Calculated properties

| compound | system | method | isotropic ¹⁷O HFCC [MHz] | anisotropic ¹⁷O hyperfine coupling constant b (A∥ = a + 2b) [MHz] | net spin within the atom's Voronoi cell [electrons] |
|---|---|---|---|---|---|
| baddeleyite-type HfO2 | tin-for-hafnium substitution next to an oxygen interstitial, charge +1, spin 1/2, about C1 symmetry, nucleus: O with 1 O at 1.37 Å and 2 Hf at 2.16 to 2.55 Å, part of the defect and with the most spin | DD-PBE0 on HSE06 geometries | -43.9 | -100 | 0.540 |